Calculated properties

Zr on Al's site next to Zr on Al's site in alpha-Al2O3 (R-3c) (charge +1, spin 1/2, about D3 symmetry, nucleus: Al with 6 O at 1.83 to 2.01 Å, 3.51 Å from the atom with the most spin, mean of 6 alike) was studied in PBEsol on HSE06 geometries (remark: the isotropic part lacks core polarization), where its ²⁷Al isotropic hyperfine coupling constant equals 2.56 MHz and its axial part b of the aluminum-27 hyperfine interaction (A∥ = A_iso + 2b) equals 0.40 MHz. Within DD-PBE0 on HSE06 geometries, S(N)–Ti(Al) in 2H-aluminum nitride (charge +1, spin 1/2, about Cs symmetry, nucleus: Al with 3 N at 1.85 to 1.86 Å and 1 S at 2.21 Å, 3.79 Å from the atom with the most spin, mean of 2 alike) (remark: the isotropic part lacks core polarization) is found to have a ²⁷Al isotropic hyperfine coupling constant of 9.04 MHz and an axial part b of the aluminum-27 hyperfine interaction (A∥ = A_iso + 2b) of 1.27 MHz.